Formula, System, Method, Result
4H-silicon carbide, "complex formed by vanadium incorporated on the Si sublattice and the C self-interstitial, 4H polytype, charge +2, spin 1/2, on the quasi-cubic site of Si, about Cs symmetry, nucleus: C with 2 C at 1.44 to 1.46 Å and 1 V at 1.78 Å, part of the defect, 1.78 Å from the atom with the most spin", DD-PBE0 on HSE06 geometries, ¹³C Fermi contact term a 20.4 MHz; axial component b of the carbon-13 hyperfine tensor (A∥ = a + 2b) 20.3 MHz; Voronoi spin population of the atom 0.206 electrons
cubic diamond (carbon), "Al–vacancy pair (AlC–VC), charge -1, spin 1, about D3d symmetry, nucleus: C with 4 C at 1.51 to 1.55 Å, 1.51 Å from the atom with the most spin, mean of 12 alike", HSE06, ¹³C Fermi contact term a -3.28 MHz; axial component b of the carbon-13 hyperfine tensor (A∥ = a + 2b) 0.85 MHz; Voronoi spin population of the atom 0.006 electrons; atomic s spin population ρs (PAW sphere) -0.001 electrons; p-orbital spin population in the atom's PAW sphere 0.003 electrons